DFT (r2SCAN) predicts that R-Nb2O5 [C2/m] has a bulk modulus K of 159 GPa.

DFT (r2SCAN) gives Sc4Zr5 [P-6m2, no. 187] a largest local moment of 0.49 Bohr magnetons, a μ_0M of 0.00 T, a spin polarization ratio at the Fermi energy (absolute value) of 0.00 % and a magnetic energy difference ΔE = E_other − E_FM (lowest-energy other order) of -14 meV per magnetic atom.

DFT (r2SCAN) gives the (101) CsSnBi surface [P-4m2, no. 115] (remark: may be polar) a surface formation energy of 0.2 J m⁻².

r²SCAN, from the Fermi surface gives Mg2IrAg [Fm-3m, no. 225] an average plasma frequency of 6.39 eV.